Compound & Symmetry & Functional & Mixing energy relative to In$_4$P$_2$AsSb and Al$_4$P$_2$AsSb in the Pmm2 structure [meV per atom] \\
\hline
orthorhombic Al1 As1 In3 P2 Sb1 & Pmm2 & BLYP & 11.51 \\